First-principles data

| compound | symmetry | case | functional | remark | result |
|---|---|---|---|---|---|
| 4H-carborundum | - | N–vacancy complex (NC–VSi), 4H polytype, charge 0, spin 3/2, on the hexagonal site of C and the quasi-cubic site of Si, about Cs symmetry, nucleus: C with 4 Si at 1.88 to 1.90 Å, 2.92 Å from the atom with the most spin, mean of 3 alike | r2SCAN on HSE06 geometries | a state with opposed spins is lower; not HSE06's ground state | net spin within the atom's Voronoi cell 0.047 electrons |
| sinoite (disilicon dinitride oxide) | - | Ti substituting for Si (TiSi), charge -2, spin 1, about C1 symmetry, nucleus: Ti with 1 O at 1.91 Å and 3 N at 2.05 to 2.08 Å, part of the defect and with the most spin | r2SCAN on HSE06 geometries | this charge is never the stable one; the ground state is unsure | net spin within the atom's Voronoi cell 1.582 electrons |
| alpha-quartz silicon(IV) oxide | P3₂21, no. 154 | B–H complex (B_{Si}–Hᵢ), charge +1, spin 1/2, about C1 symmetry, nucleus: Si with 4 O at 1.59 to 1.71 Å, 1.71 Å from the atom with the most spin | HSE06 | HSE06, which gave the structure, may spread the hole too far | net spin within the atom's Voronoi cell -0.007 electrons; s-orbital spin population in the atom's PAW sphere -0.002 electrons; PAW-sphere p spin population of the atom -0.006 electrons; d contribution to the site's PAW-sphere spin magnetisation -0.002 electrons |
| alpha-aluminum(III) oxide | R3̄c, no. 167 | Si–vacancy complex (SiAl–VAl), charge +1, spin 3/2, about C3 symmetry, nucleus: Si with 6 O at 1.77 to 1.87 Å, part of the defect, 3.8 Å from the atom with the most spin | DD-PBE0 on HSE06 geometries | the ground state is unsure | net spin within the atom's Voronoi cell 0.000 electrons |
| beta-trisilicon tetranitride | - | Al substituting for Si (AlSi), charge 0, spin 1/2, about Cs symmetry, nucleus: Si with 4 N at 1.72 to 1.77 Å, 1.77 Å from the atom with the most spin, mean of 2 alike | r2SCAN on HSE06 geometries | - | net spin within the atom's Voronoi cell -0.002 electrons |
| magnesium monoxide | - | P substituting for O (PO), charge 0, spin 1/2, about D3d symmetry, nucleus: P with 6 Mg at 2.31 Å, part of the defect and with the most spin | r2SCAN on HSE06 geometries | - | net spin within the atom's Voronoi cell 0.583 electrons |
| aluminium nitride | - | O–vacancy complex (ON–VAl), charge 0, spin 1, about Cs symmetry, nucleus: Al with 4 N at 1.87 to 1.89 Å, 1.87 Å from the atom with the most spin, mean of 2 alike, the lower in isotropic coupling's size of 2 such | r2SCAN on HSE06 geometries | - | net spin within the atom's Voronoi cell -0.003 electrons |
| diamond cubic Si | Fd-3m | vanadium (V, which isn't a vacancy) on Si's site, charge 0, spin 1/2, about D2d symmetry, nucleus: Si with 4 Si at 2.36 Å, 5.94 Å from the atom with the most spin, mean of 4 alike | r2SCAN on HSE06 geometries | the ground state is unsure; sensitive to the k-mesh | net spin within the atom's Voronoi cell -0.007 electrons |
| monoclinic indium gallium zinc oxide | P2/m, no. 10 | Mn substituting for Ga (MnGa), Ga and Zn ordered in rows, charge +2, spin 1, about Cs symmetry, nucleus: In with 6 O at 2.13 to 2.28 Å, 3.61 Å from the atom with the most spin, mean of 2 alike | HSE06 | - | net spin within the atom's Voronoi cell 0.002 electrons; s-orbital spin population in the atom's PAW sphere 0.001 electrons; PAW-sphere p spin population of the atom 0.001 electrons; d contribution to the site's PAW-sphere spin magnetisation 0.001 electrons |
| zinc-blende Si₀.₅Ge₀.₅ | - | Cu substituting for Si (CuSi), an ordered alloy, charge -2, spin 1/2, about Cs symmetry, nucleus: Ge with 1 Cu at 2.36 Å and 3 Si at 2.38 to 2.41 Å, with the most spin | PBEsol on HSE06 geometries | - | net spin within the atom's Voronoi cell 0.140 electrons |
| monoclinic HfO2 | P21/c | Si on Hf's site, charge +1, spin 1/2, about C1 symmetry, nucleus: Hf with 7 O at 2.02 to 2.39 Å, 2.07 Å from the atom with the most spin | HSE06 | - | net spin within the atom's Voronoi cell -0.015 electrons; s-orbital spin population in the atom's PAW sphere -0.001 electrons; PAW-sphere p spin population of the atom -0.001 electrons; d contribution to the site's PAW-sphere spin magnetisation -0.014 electrons |
| gallium monophosphide | - | gallium–phosphorus divacancy (VGa–VP), charge -1, spin 1/2, about Cs symmetry, nucleus: P with 4 Ga at 2.33 to 2.38 Å, 2.33 Å from the atom with the most spin, mean of 2 alike | r2SCAN on HSE06 geometries | this charge is never the stable one | net spin within the atom's Voronoi cell 0.031 electrons |